Calculated properties

rock-salt MgO ((001) in-plane biaxial strain of +2.4%) was studied in DFT (PBE), where its computed band gap equals 4.2 eV. Experimentally, unstrained MgO (magnesia, Fm-3m) has a band gap of 7.8 eV.

the calcium scandium niobium oxide Ca2ScNbO6 [P4/mmm] (in the Sr2ScNbO6 lattice) was studied in HSE06 hybrid DFT, where its computed band gap equals 2.6 eV.